Calculated properties

## P at the Σ3 [1-10] symmetric tilt grain boundary with (111) boundary plane in bcc W, interstitial dopant, areal concentration 5.75×10¹⁸ m⁻²
LAK + Landauer transport results
remark: the same calculation in r2SCAN missed its lab check on pure metals' clean boundaries; the solute changed the boundary's structure; the functionals differ widely on the added resistance; may not be converged
RA_doped − RA_clean: 0.25 fΩ m²
RA product: 1.93 fΩ m²
mean probability of electron backscattering at the interface: 58.7 %
Landauer conductance per unit area: 0.3044 ×10¹⁵ S/m²

## Mg at the Σ11 (113)[1-10] symmetric tilt grain boundary in fcc Ir, substituted for Ir, areal solute concentration 8.16 atoms/nm²
PBEsol + SOC + Landauer transport results
remark: the same calculation in r2SCAN missed its lab check on pure metals' clean boundaries; may not be converged
RA_doped − RA_clean: 0.614 fΩ m²
RA product: 0.942 fΩ m²
mean probability of electron backscattering at the interface: 64.6 %
Landauer conductance per unit area: 0.6860 ×10¹⁵ S/m²

## Cl at the Σ3 (112)[1-10] symmetric tilt grain boundary in fcc Cu, substituting for Cu, 6.39 solute atoms per nm²
LAK + Landauer transport results
remark: the same calculation in r2SCAN missed its lab check on pure metals' clean boundaries; the solute changed the boundary's structure; may not be converged
RA_doped − RA_clean: 0.959 fΩ m²
RA product: 1.07 fΩ m²
mean probability of electron backscattering at the interface: 54.6 %
Landauer conductance per unit area: 0.5109 ×10¹⁵ S/m²

## interstitial O solute at the asymmetric 53° boundary with planes (12 -10 -2 3) and (-4 -6 10 13) in hcp Ru, site ranked 2 of 161 by stability with a machine-learned interatomic potential (1 = most stable), 0.77 solute atoms/nm²
LAK + Landauer transport results
remark: the same calculation in r2SCAN missed its lab check on pure metals' clean boundaries
RA_doped − RA_clean: 0.017 fΩ m²
RA product: 0.813 fΩ m²
average electron reflection probability on incidence from the (12 -10 -2 3) grain: 52.8 %
average electron reflection probability on incidence from the (-4 -6 10 13) grain: 59.9 %
Landauer conductance per unit area: 0.6933 ×10¹⁵ S/m²

## F interstitial at the asymmetric Σ75 (3 -4 0)/(2 -11 10) grain boundary in bcc Mo (52.2°), site ranked 16 of 129 by stability with a machine-learned interatomic potential (1 = most stable), 0.67 solute atoms/nm²
LAK + Landauer transport results
remark: the same calculation in r2SCAN missed its lab check on pure metals' clean boundaries
RA_doped − RA_clean: 0.015 fΩ m²
RA product: 1.01 fΩ m²
mean electron reflection probability for incidence from the (3 -4 0) grain: 53.9 %
mean electron reflection probability for incidence from the (2 -11 10) grain: 53.2 %
Landauer conductance per unit area: 0.5279 ×10¹⁵ S/m²

## interstitial N at the Σ5 (210)[001] symmetric tilt grain boundary in CsCl-type NiAl, 2.73 solute atoms per nm²
LAK + Landauer transport results
remark: the same calculation in r2SCAN missed its lab check on pure metals' clean boundaries; may not be converged
RA_doped − RA_clean: 0.244 fΩ m²
RA product: 1.10 fΩ m²
mean probability of electron backscattering at the interface: 52.6 %
Landauer conductance per unit area: 0.4800 ×10¹⁵ S/m²

## Si substituting for Al at the Σ9 (221)[1-10] symmetric tilt grain boundary in CsCl-type RuAl, 3.75 solute atoms per nm²
LAK + Landauer transport results
remark: the same calculation in r2SCAN missed its lab check on pure metals' clean boundaries; may not be converged
RA_doped − RA_clean: 0.008 fΩ m²
RA product: 0.909 fΩ m²
mean probability of electron backscattering at the interface: 55.6 %
Landauer conductance per unit area: 0.6116 ×10¹⁵ S/m²

## O at the Σ5 (210)[001] symmetric tilt grain boundary in fcc Rh, interstitial dopant, areal concentration 6.19×10¹⁸ m⁻²
LAK + Landauer transport results
remark: the same calculation in r2SCAN missed its lab check on pure metals' clean boundaries; may not be converged
RA_doped − RA_clean: 0.22 fΩ m²
RA product: 0.522 fΩ m²
mean probability of electron backscattering at the interface: 55.4 %
Landauer conductance per unit area: 1.061 ×10¹⁵ S/m²